Simulation summary

| Formula | Symmetry | System | Theory | Remark | Result |
|---|---|---|---|---|---|
| CaCuP2 | - | (100) thin film, ~10 Å thick, indexed on the ordered crystal's axes, outermost Ca replaced by Y | HSEsol | - | WF 4.4 eV |
| monoclinic ordered AlAs0.6Sb0.4 | Cm, monoclinic | - | PBEsol | doubtful: two programs disagree under PBEsol | direction-averaged hole mass mh (harmonic mean) 0.337 m₀ |
| monoclinic BeS3Se3Zn5 | Cm, monoclinic | Br substitutional on S (site 2 of 3), sublattice concentration 1/9 | HSE06 | - | calculated largest spacing between adjacent energy levels near the Fermi level 2.707 eV; calculated gap between the highest occupied and lowest unoccupied levels 0.000 eV |
| chalcopyrite As2MgSi | - | In substitutional on Si, sublattice concentration 1/16 | r2SCAN | - | lattice constant a 5.937 Å; c lattice constant 10.73 Å; mean distance between the dopant and its 4 nearest neighbours 2.599 Å; relative change in volume per atom 1.094 % |
| monoclinic Au6RhZr2 | C2/m, monoclinic | (100) slab, thickness t = 12.0 Å | r2SCAN+rVV10 | - | mean density of states in a window of roughly ±0.2 eV centred on EF 0.617 states/eV per atom |
| tetragonal BIr2NiSc | P4/mmm, tetragonal | neutral Sc-site vacancy, 30-site supercell | r2SCAN | - | average nearest-neighbor outward relaxation at the defect site 0.011 Å; largest displacement magnitude among host-lattice atoms 0.041 Å |
| AlC3Ta4 MAX phase | - | Cl substitutional on C (site 1 of 2), 16.7% Cl doping | LDA | - | mean density of states in a window of roughly ±0.4 eV centred on EF 0.365 states/eV per atom |
| hexagonal Ti5Zr | P-62m, hexagonal | - | r2SCAN | - | E_f 0.0 eV atom⁻¹ |
| orthorhombic perovskite KNbO3 | - | neutral Nb on the K site, 30-site supercell | PBEsol | - | calculated largest spacing between adjacent energy levels near the Fermi level 1.748 eV; calculated gap between the highest occupied and lowest unoccupied levels 0.000 eV |
| rhombohedral ordered Ba0.5Sr0.25Ca0.25 | R3m, rhombohedral | - | HSE06 | doubtful: it includes the strain energy of another functional's geometry | E_f 0.0 eV atom⁻¹ |
| orthorhombic Ba3Ga2Pd2 | Immm, orthorhombic | (100) slab, thickness t = 4.3 Å | WC | - | WF 2.1 eV |
| orthorhombic AlAs3In5Sb3 | Amm2, orthorhombic | neutral Al on the Sb site (6-fold site), 24-site supercell | PBEsol | - | mean density of states in a window of roughly ±0.4 eV centred on EF 0.407 states/eV per atom |
| orthorhombic ordered Hg0.4Zn0.6Se0.8Te0.2 | Imm2, orthorhombic | - | HSE06 | - | calculated Eg (direct) 0.663 eV |
| HfZrCu2Sn4 | P4mm | Y substituting for Zr, 1 in 4 | r2SCAN | - | lattice constant a 4.190 Å; c lattice constant 9.191 Å; mean distance between the dopant and its 12 nearest neighbours 3.150 Å; relative change in volume per atom 1.391 % |
| orthorhombic B4InP5 | Imm2, orthorhombic | Al substitutional on In, sublattice concentration 1/5 | HSE06 | - | mean density of states in a window of roughly ±0.4 eV centred on EF 0.013 states/eV per atom |
| monoclinic Co4Fe2Pd3Pt3 | Cm, monoclinic | - | r2SCAN | doubtful: it includes the strain energy of another functional's geometry | formation energy referenced to the P3m1 phases of FeCo2Pd3 and FeCo2Pt3 -9.105 meV per atom |
| Ge7Si5 | Pm | neutral Si interstitial, 24-atom cell, Ge-rich | WC | doubtful: it includes the strain energy of another functional's geometry | defect formation energy 3.5 eV |
| CaTiSb2 | R3m | (11-20) surface, 8.1 Å film | MGGAC | doubtful: the gap is so narrow that the bands may be crossed or inverted | calculated Eg (direct) 0.111 eV |
| tetragonal NbNiO4 | I4_1md, tetragonal | (100) slab, thickness t = 9.8 Å | PBEsol | - | total magnetic moment per atom 0.2 μB per atom |
| Zn6SSe2Te3 | Pm | neutral Zn vacancy (site 3 of 6), 24-atom cell, from the pure elements | SevenNet-l3i5+D3(BJ) (machine-learned potential) | - | defect formation energy 1.7 eV |
| monoclinic Ca2N2S | C2/c, monoclinic | - | r2SCAN | - | mean density of states in a window of roughly ±0.2 eV centred on EF 0.476 states/eV per atom |
| monoclinic GeI4Pb | C2/m, monoclinic | Al substitutional on Pb, 25% Al doping | r2SCAN+rVV10 | - | lattice constant a 14.23 Å; b lattice parameter 4.334 Å; c lattice constant 7.550 Å; mean distance between the dopant and its 6 nearest neighbours 2.961 Å; relative change in volume per atom -2.368 % |
| rhombohedral NS3Se3Y8 | R-3m, rhombohedral | neutral S-site vacancy, 30-atom supercell, elemental reference states | r2SCAN+SOC | doubtful: it includes the strain energy of another functional's geometry | defect formation energy 4.8 eV |
| orthorhombic Hf6VZn5 | Cmmm, orthorhombic | (010) slab, thickness t = 13.9 Å | PBEsol | - | mean density of states in a window of roughly ±0.2 eV centred on EF 0.836 states/eV per atom; largest atomic spin magnetic moment 0.000 Bohr magnetons |